Simulation summary

Formula, Space group, Case, Functional, Remark, Magnetization M [Bohr magnetons per atom], measured
monoclinic YVCu2Te4, P2/m, -, AM05, -, 0.26, -
trigonal Mg3Mn2HgS6, P3m1, -, r²SCAN, not the ground state, 0.83, -
orthorhombic FeBiO4, Cmmm, -, LDA+U, -, 0.83, -
rhombohedral PbCrF6, R-3, on the lattice of CaCrF6, vdW-DF-C09, -, 0.25, -
tetragonal Ni6AlSi, P4/mmm, -, PBEsol, -, 0.07, -
orthorhombic Hf2Co3Al, Cmmm, -, r²SCAN, -, 0.34, -
tetragonal TiPd5Si4, P4/mmm, on the lattice of TiRu5Si4, LDA, -, 0.00, -
tetragonal YFe2GeSi, I4mm, +1.5% biaxial strain in the (001) plane, r²SCAN, doubtful: it relaxed to a cell whose proportions differ from the given one's by over 8%, 1.02, -
rhombohedral MnMgC2O6, R-3, -, HSE06, -, 0.50, -
Co2FeAl, Fm-3m, "-3.6% uniaxial strain along [001], other dimensions held", r²SCAN, -, 1.25, "unstrained Co2FeAl (Fm-3m): saturation moment per atom 1.32 μB (low temperature compared to Tc, SQUID magnetometry)"
hexagonal MnIn, P6/mmm, -1% uniaxial strain along [11-20], MS1, -, 1.83, -
monoclinic MgV2Br6, C2/m, -, r²SCAN+D3(BJ), not the ground state, 0.67, -
orthorhombic Fe3Ga, Immm, -1% uniaxial strain along [010], LDA (VWN), -, 1.65, -
tetragonal CoNi2Cu, P4/mmm, on the lattice of CoPt2Cu, HSE12s, -, 1.01, -
rhombohedral ZnCrF6, R-3, -2.4% uniaxial strain along [0001], r²SCAN, -, 0.25, -
orthorhombic Ta2MoVS8, Pmm2, -, rVV10, -, 0.15, -
rhombohedral CoAgCu3, R3m, -, vdW-DF-C09, -, 0.32, -
trigonal CoNi3Pd2, P3m1, on the lattice of CoNi3Cu2, HSE06, -, 0.80, -
tetragonal MnCo5Pt2, I4/mmm, -, PBEsol+SOC, -, 1.54, -
tetragonal Sr2Cr3As2O2, I-4m2, "-3% biaxial strain in the (001) plane, other dimensions held", r²SCAN, -, 0.36, -
orthorhombic MnInNO, Pmc2_1, -, LDA, not the ground state, 1.21, -
tetragonal Ba3Fe2S6, I4/mmm, -, optB88-vdW, not the ground state, 0.79, -
cubic MnFePtGa, F-43m, -, PBEsol+SOC, -, 1.03, -
orthorhombic SrLaFe, Cmcm, -, PBEsol, -, 0.29, -